ωB97M-V/SMD//B3LYP-D4 predicts that the aqueous cleavage of the B-O bond of B(OH)2-OPO(OH)2 (a cluster model of borophosphosilicate glass) by water (helped by H3PO4) (with 3 extra explicit water molecules and 1 M etchant, via an associative route) (remark: this method missed its lab check) has an electronic energy ΔE of the prereaction complex referenced to the free reactants of -68.9 kJ/mol. ωB97M-V/SMD//B3LYP-D4 gives the aqueous Zr(OH)3-OZr(OH)3 + H3PO4 reaction (Zr–O cleavage, ZrO2 cluster model) (6 additional explicit H₂O, etchant at 1 mol L⁻¹, path starting with binding of the new group at the metal center) (remark: this method missed its lab check; includes the metal's uptake of water; the metal may hold too few waters; forms with a further bridge, which can be much lower, were left out) an electronic energy ΔE of the prereaction complex referenced to the free reactants of -214.7 kJ/mol, an electronic energy of the first saddle point (Zr–O bond formation) measured from the separated reactants of -193.1 kJ/mol, an electronic energy of the uncleaved intermediate with a new non-water group attached to the metal, relative to the sum of the isolated reactant energies of -246.2 kJ/mol, a TS2 electronic energy (Zr-O bond breaks, vs. free reactants) of -176.8 kJ/mol and an electronic energy of the post-reactive complex measured from the reactants at infinite separation of -214.5 kJ/mol. ωB97M-V/SMD//B3LYP-D4 predicts that attack by H2O2, with retention of its O–O bond, that ruptures the In–O bond of an InCl2(H2O)-OIn(OH)2(H2O) cluster representing In2O3 in aqueous medium (3 additional explicit H₂O, etchant at 1 mol L⁻¹, path starting with binding of the new group at the metal center) (remark: this method missed its lab check; includes the metal's uptake of water; the metal may hold too few waters; forms with a further bridge, which can be much lower, were left out) has an electronic energy ΔE of the prereaction complex referenced to the free reactants of -125.0 kJ/mol, an electronic energy of the first saddle point (In–O bond formation) measured from the separated reactants of -109.2 kJ/mol, an electronic energy of the 1st intermediate (target bond intact, non-water ligand added to the metal) minus the sum of the electronic energies of the isolated reactants of -113.8 kJ/mol, an electronic energy of the second saddle point (H transfer) relative to the separated-reactant asymptote of -111.4 kJ/mol, an electronic energy of the second intermediate (bond intact, new non-water ligand on the metal) relative to separated reactants of -121.1 kJ/mol and an electronic energy of the third transition state (In–O bond breaking) with respect to the separated reactants of -79.6 kJ/mol. ωB97M-V/SMD//B3LYP-D4 predicts that aq. H2O2 oxidation of Ga(OH)2(H2O)-PH2 (Ga-P bond, GaP cluster model) (stepwise oxidation mechanism, 6 additional explicit waters, etchant concentration 1 mol/L) (remark: this method missed its lab check; includes the metal's uptake of water; the metal may hold too few waters) has an electronic energy ΔE of the prereaction complex referenced to the free reactants of -67.8 kJ/mol, an electronic energy of the first saddle point (Ga–O bond formation) measured from the separated reactants of -12.2 kJ/mol, an electronic energy of the 1st intermediate (target bond intact, non-water ligand added to the metal) minus the sum of the electronic energies of the isolated reactants of -71.4 kJ/mol, an electronic energy of the second saddle point (H transfer) relative to the separated-reactant asymptote of 19.4 kJ/mol, an electronic energy of the second intermediate (bond intact, new non-water ligand on the metal) relative to separated reactants of -49.0 kJ/mol and an electronic energy of the post-reactive complex measured from the reactants at infinite separation of -416.3 kJ/mol. ωB97M-V/SMD//B3LYP-D4 predicts that the cleavage of the Si–Si bond in the Si cluster model Si(SiH3)F2-SiH3 by aqueous OH⁻ (with 6 extra explicit water molecules and 1 M etchant, via an associative route) (remark: this method missed its lab check) has an electronic energy ΔE of the prereaction complex referenced to the free reactants of -35.7 kJ/mol, an electronic energy of TS1 (Si–O bond formation and H transfer) relative to the separated reactants of -34.2 kJ/mol, an electronic energy of adduct IM1 with respect to the separated reactants of -124.5 kJ/mol, an electronic energy change from the isolated reactants to the second intermediate (bond cleaved, center bearing a new group) of -81.9 kJ/mol, a ΔE_elec of the third TS (2 H transfers) relative to the isolated reactants of -68.1 kJ/mol and an electronic energy of the post-reactive complex measured from the reactants at infinite separation of -236.2 kJ/mol. ωB97M-V/SMD//B3LYP-D4 predicts that the aqueous oxidation of the Si-H bond of Si(SiH3)2F-H (a cluster model of silicon) by H2O2 with F⁻ (3 further explicit waters, etchant at 1 mol/L, its parts already together, multistep oxidation) (remark: this method missed its lab check) has an electronic energy ΔE of the prereaction complex referenced to the free reactants of -32.3 kJ/mol, a relative electronic energy of the adduct intermediate (separated reactants set to zero) of -34.2 kJ/mol, an electronic energy of the second transition state relative to the separated reactants, H-O forms, Si-H breaks, O-O breaks and H transfer of 36.5 kJ/mol and an electronic energy of the post-reactive complex measured from the reactants at infinite separation of -506.5 kJ/mol. ωB97M-V/SMD//B3LYP-D4 predicts that the aqueous Hf(OH)3-OHf(OH)3 + HF reaction (Hf–O cleavage, HfO2 cluster model) (4 additional explicit H₂O, etchant at 1 mol L⁻¹, path starting with binding of the new group at the metal center) (remark: this method missed its lab check; includes the metal's uptake of water; the metal may hold too few waters; forms with a further bridge, which can be much lower, were left out) has an electronic energy ΔE of the prereaction complex referenced to the free reactants of -199.3 kJ/mol, an electronic energy of the first saddle point (Hf–F bond formation) measured from the separated reactants of -168.8 kJ/mol, an electronic energy of the 1st intermediate (target bond intact, non-water ligand added to the metal) minus the sum of the electronic energies of the isolated reactants of -247.5 kJ/mol, a second-step (2 H transfers) transition-state electronic energy relative to the reactants at infinite separation of -177.0 kJ/mol, an electronic energy of the second intermediate (bond intact, new non-water ligand on the metal) relative to separated reactants of -192.5 kJ/mol and an electronic energy of the third transition state (Hf–O bond breaking) with respect to the separated reactants of -185.3 kJ/mol. ωB97M-V/SMD//B3LYP-D4 predicts that the breaking of the Si-N bond of the SiN_x model cluster Si(NH2)2(OH)-N(SiH3)2 by the H3PO4/H3O⁺ pair in water (associative reaction path, 1 M etchant as a preformed complex, 3 added explicit waters) (remark: this method missed its lab check) has an electronic energy ΔE of the prereaction complex referenced to the free reactants of -92.5 kJ/mol, an electronic energy of the first saddle point (Si–O bond formation) measured from the separated reactants of -101.2 kJ/mol, an electronic energy of adduct IM1 with respect to the separated reactants of -117.1 kJ/mol, an electronic energy of the second saddle point (H transfer) relative to the separated-reactant asymptote of -112.9 kJ/mol, an electronic energy of the second intermediate (adduct) relative to the isolated reactants of -164.1 kJ/mol and a ΔE(TS3) from separated reactants, Si–O formation with H transfer of -129.2 kJ/mol. ωB97M-V/SMD//B3LYP-D4 gives neutral aqueous hydrolysis of Si(OH)2F–OSi(OH)3 (a cluster mimicking SiO2) at the Si–O bond (in water alone, 1 additional explicit solvent water, associative mechanism) (remark: this method missed its lab check) an electronic energy ΔE of the prereaction complex referenced to the free reactants of -53.8 kJ/mol, an electronic energy of the first saddle point (Si–O bond formation) measured from the separated reactants of -19.9 kJ/mol, an electronic energy of adduct IM1 with respect to the separated reactants of -23.9 kJ/mol, a second-step (2 H transfers) transition-state electronic energy relative to the reactants at infinite separation of 12.6 kJ/mol, an electronic energy of the second intermediate (adduct) relative to the isolated reactants of -3.6 kJ/mol and an electronic energy of the third transition state (Si–O bond breaking) with respect to the separated reactants of -0.7 kJ/mol. ωB97M-V/SMD//B3LYP-D4 predicts that the hydrolysis of the Ge-Ge bond in GeH2(GeH3)-GeH3 (a cluster model of germanium) in aqueous solution (no additional explicit waters, 1 M etchant, direct pathway without adduct formation) (remark: this method missed its lab check) has an electronic energy ΔE of the prereaction complex referenced to the free reactants of -11.4 kJ/mol, an electronic energy of the transition state relative to the separated reactants (Ge-O forms, Ge-Ge breaks and H transfer) of 171.0 kJ/mol and an electronic energy of the post-reactive complex measured from the reactants at infinite separation of 14.6 kJ/mol. ωB97M-V/SMD//B3LYP-D4 gives water-induced Si–Si bond scission in the SiH2(SiH3)-SiH3 cluster model of silicon in aqueous solution (direct mechanism in pure water, no adduct, 6 extra explicit H2O) (remark: this method missed its lab check) an electronic energy ΔE of the prereaction complex referenced to the free reactants of -20.0 kJ/mol, an electronic energy of the first transition state relative to the separated reactants (Si-O forms, Si-Si breaks and 2 H transfers) of 78.9 kJ/mol, a ΔE_elec of the intermediate (bond ruptured, new substituent on the central atom) relative to infinitely separated reactants of 72.1 kJ/mol, an electronic energy of the second saddle point (H transfer) relative to the separated-reactant asymptote of 77.5 kJ/mol and an electronic energy of the post-reactive complex measured from the reactants at infinite separation of -78.8 kJ/mol. ωB97M-V/SMD//B3LYP-D4 gives the aqueous cleavage of the B-N bond of B(NH2)2-NHB(NH2)2 (a cluster model of boron nitride) by water (helped by H3PO4) (3 further explicit waters, etchant at 1 mol/L, associative path) (remark: this method missed its lab check) an electronic energy ΔE of the prereaction complex referenced to the free reactants of -79.5 kJ/mol, an electronic energy of TS1 (B–O bond formation and H transfer) relative to the separated reactants of -56.7 kJ/mol, an electronic energy of adduct IM1 with respect to the separated reactants of -99.0 kJ/mol, an electronic energy of the second saddle point (H transfer) relative to the separated-reactant asymptote of -97.3 kJ/mol, an electronic energy of the second intermediate (adduct) relative to the isolated reactants of -138.1 kJ/mol and a third-step (H transfer) transition-state electronic energy relative to the reactants at infinite separation of -120.8 kJ/mol.